[r²SCAN+SOC] LaY4Cu5 in No. 123, Zr substitutional on Y (ZrY) (site 2 of 2), sublattice concentration 1/16: density of states within about 0.4 eV of the Fermi energy = 0.691 states/eV per atom
[hybrid DFT (HSE06)] AuAl in I4/mcm, Zn substituting for Al, 1 in 16: density of states within about 0.4 eV of the Fermi energy = 0.234 states/eV per atom
[OFR2] BaCaN4 in No. 5, neutral Ca self-interstitial (Ca_i), 24-atom supercell: density of states within about 0.4 eV of the Fermi energy = 0.528 states/eV per atom
[DFT (r2SCAN)] Pd4AuCu3 in No. 123, Ni substitutional on Cu (NiCu) (site 2 of 3), sublattice concentration 1/12: density of states within about 0.4 eV of the Fermi energy = 0.761 states/eV per atom, spin polarization near E_F = -12.52 %, net spin magnetization integrated over the cell = 1.779 Bohr magnetons, largest local magnetic moment (spin contribution) = 1.098 Bohr magnetons
[WC] LaNi3Cu2 in No. 191, neutral La self-interstitial (La_i), 36-atom supercell: density of states within about 0.4 eV of the Fermi energy = 0.612 states/eV per atom
[HISS] Y5Ge3 in No. 193, Sc substitutional on Ge (ScGe), Sc doping level: 16.7%: density of states within about 0.4 eV of the Fermi energy = 0.559 states/eV per atom
[DFT-LDA] KLaTa2O6 in Fm-3m: density of states within about 0.4 eV of the Fermi energy = 0.305 states/eV per atom
[DFT (PBEsol)] NbCo3Al2 in No. 123, Cd substitutional on Al (CdAl), sublattice concentration 1/8: density of states within about 0.4 eV of the Fermi energy = 0.715 states/eV per atom
[r²SCAN+D3(BJ)] Ta3B4 in No. 71: density of states within about 0.4 eV of the Fermi energy = 0.256 states/eV per atom
[MS-B86bl] Ba2YFe3O8 in No. 123 (remark: not the ground state): density of states within about 0.4 eV of the Fermi energy = 0.249 states/eV per atom, spin polarization near E_F = -45.03 %, largest local magnetic moment (spin contribution) = 3.961 Bohr magnetons; vs lab value: ordered moment 3.8 μB (for Fe, 10 K, neutron diffraction)
[HSE12] L12 Pt3In in Pm-3m, Bi substituting for Pt, 16.7% Bi: density of states within about 0.4 eV of the Fermi energy = 0.269 states/eV per atom
[DFT (PBEsol)] Cu2AlS3 in Cc, Si substituting for Al, 1 in 6: density of states within about 0.4 eV of the Fermi energy = 0.454 states/eV per atom
[HSE03] Ti2Ni3 in No. 63: density of states within about 0.4 eV of the Fermi energy = 0.512 states/eV per atom
[DFT-LDA] AlB2-type TaB2 in P6/mmm, Hf substituting for Ta, 1 in 8: density of states within about 0.4 eV of the Fermi energy = 0.305 states/eV per atom
[hybrid DFT (HSE06)] ScZn2Ge in No. 123: density of states within about 0.4 eV of the Fermi energy = 0.245 states/eV per atom
[DFT (PBEsol)] Si4C in No. 44: density of states within about 0.4 eV of the Fermi energy = 0.095 states/eV per atom